According to PBEsol+DMFT, monoclinic TiV₃C₂AsP (space group Cm) has a long-time d-shell moment in the paramagnet (maximum over sites) of 0.120 μ_B, a largest unscreened (instantaneous) d-shell local moment of 1.781 μ_B and a mass enhancement factor of 1.177.

According to PBEsol+DMFT, a neutral Pd-on-Co antisite in CoPd2 (space group I4/mmm) (27-atom cell) has a long-time d-shell moment in the paramagnet (maximum over sites) of 1.857 μ_B and a largest unscreened (instantaneous) d-shell local moment of 1.989 μ_B.

At the PBEsol+DMFT level, MnCoGe (space group Cmcm) shows a long-time d-shell moment in the paramagnet (maximum over sites) of 3.142 μ_B and a largest unscreened (instantaneous) d-shell local moment of 3.382 μ_B.

At the PBEsol+DMFT level, the neutral B_Rh defect in cubic Ti₂Rh₆B (space group Fm3̄m) (36-atom cell) shows a long-time d-shell moment in the paramagnet (maximum over sites) of 0.097 μ_B and a largest unscreened (instantaneous) d-shell local moment of 1.548 μ_B.

According to PBEsol+DMFT, orthorhombic NbNiAs (space group Pnma) has a long-time d-shell moment in the paramagnet (maximum over sites) of 0.071 μ_B, a largest unscreened (instantaneous) d-shell local moment of 1.726 μ_B and a mass enhancement factor of 1.169.

According to PBEsol+DMFT, the C_N defect in rhombohedral Mn₃GaN (space group R3̄m) (1 in 7) has a long-time d-shell moment in the paramagnet (maximum over sites) of 1.293 μ_B and a largest unscreened (instantaneous) d-shell local moment of 2.324 μ_B.

At the PBEsol+DMFT level, orthorhombic HfCoSi₃ (space group Cmmm) shows a long-time d-shell moment in the paramagnet (maximum over sites) of 0.050 μ_B, a largest unscreened (instantaneous) d-shell local moment of 1.280 μ_B and a mass enhancement factor of 1.087.

According to PBEsol+DMFT, tetragonal Mg₆VCrO₈ (space group P4/mmm) has a long-time d-shell moment in the paramagnet (maximum over sites) of 3.861 μ_B and a largest unscreened (instantaneous) d-shell local moment of 3.910 μ_B.

At the PBEsol+DMFT level, the (110) surface of HfNbMnCo (space group F-43m) (4.3 Å film) shows a long-time d-shell moment in the paramagnet (maximum over sites) of 1.823 μ_B, a largest unscreened (instantaneous) d-shell local moment of 2.608 μ_B and a mass enhancement factor of 2.388.

According to PBEsol+DMFT, PdGaF6 (space group P-1) has a long-time d-shell moment in the paramagnet (maximum over sites) of 0.898 μ_B and a largest unscreened (instantaneous) d-shell local moment of 1.155 μ_B.

According to PBEsol+DMFT, the S_Te defect in monoclinic VPt₂Se₄Te₂ (space group C2/m) (1 in 6) has a long-time d-shell moment in the paramagnet (maximum over sites) of 2.143 μ_B and a largest unscreened (instantaneous) d-shell local moment of 2.557 μ_B.

At the PBEsol+DMFT level, tetragonal Zr₂CoZn (space group P4/mmm) shows a long-time d-shell moment in the paramagnet (maximum over sites) of 0.633 μ_B and a largest unscreened (instantaneous) d-shell local moment of 1.551 μ_B.

At the PBEsol+DMFT level, Cu substituting for Mn in H2MnSeO5 (space group C2/c) (1 in 4) (remark: not the ground state) shows a long-time d-shell moment in the paramagnet (maximum over sites) of 4.842 μ_B and a largest unscreened (instantaneous) d-shell local moment of 4.857 μ_B.

According to PBEsol+DMFT, the (100) surface of orthorhombic Mn₃Al₂B₂ (space group Cmmm) (4.3 Å film) has a long-time d-shell moment in the paramagnet (maximum over sites) of 3.654 μ_B and a largest unscreened (instantaneous) d-shell local moment of 3.763 μ_B.

According to PBEsol+DMFT, TiAu12Ag3 (space group P4/mmm) has a long-time d-shell moment in the paramagnet (maximum over sites) of 0.814 μ_B and a largest unscreened (instantaneous) d-shell local moment of 1.781 μ_B.

At the PBEsol+DMFT level, the neutral Co_Se defect in shandite Co₃Sn₂Se₂ (space group R3̄m) (28-atom cell) shows a long-time d-shell moment in the paramagnet (maximum over sites) of 1.552 μ_B and a largest unscreened (instantaneous) d-shell local moment of 1.841 μ_B.

At the PBEsol+DMFT level, TiCo2As2 (space group P-3m1) shows a long-time d-shell moment in the paramagnet (maximum over sites) of 0.187 μ_B, a largest unscreened (instantaneous) d-shell local moment of 1.619 μ_B and a mass enhancement factor of 1.342.

According to PBEsol+DMFT, a neutral Ba vacancy (site 1 of 2) in Ba3NbFe2O9 (space group P-3m1) (30-atom cell) has a long-time d-shell moment in the paramagnet (maximum over sites) of 4.070 μ_B and a largest unscreened (instantaneous) d-shell local moment of 4.190 μ_B.

At the PBEsol+DMFT level, orthorhombic CaMn₄Al₈ (space group Immm) (remark: not the ground state) shows a long-time d-shell moment in the paramagnet (maximum over sites) of 1.215 μ_B and a largest unscreened (instantaneous) d-shell local moment of 2.276 μ_B.

According to PBEsol+DMFT, the (110) surface of cubic Sc₂RuNi (space group Fm3̄m) (4.4 Å film) has a long-time d-shell moment in the paramagnet (maximum over sites) of 0.078 μ_B, a largest unscreened (instantaneous) d-shell local moment of 1.439 μ_B and a mass enhancement factor of 1.101.

According to PBEsol+DMFT, the Ni_Si defect in orthorhombic BeSiN₂ (space group Pna2₁) (1 in 8) has a long-time d-shell moment in the paramagnet (maximum over sites) of 1.319 μ_B and a largest unscreened (instantaneous) d-shell local moment of 1.663 μ_B.

According to PBEsol+DMFT, cubic VPt₃ (space group Pm3̄m) has a long-time d-shell moment in the paramagnet (maximum over sites) of 1.320 μ_B and a largest unscreened (instantaneous) d-shell local moment of 2.198 μ_B.

At the PBEsol+DMFT level, the (010) surface of orthorhombic MgCoAs (space group Pnma) (7.9 Å film) shows a long-time d-shell moment in the paramagnet (maximum over sites) of 0.354 μ_B and a largest unscreened (instantaneous) d-shell local moment of 1.402 μ_B.

At the PBEsol+DMFT level, triclinic Nb₄NiPdS₈ (space group P1̄) shows a long-time d-shell moment in the paramagnet (maximum over sites) of 0.529 μ_B, a largest unscreened (instantaneous) d-shell local moment of 1.674 μ_B and a mass enhancement factor of 1.550.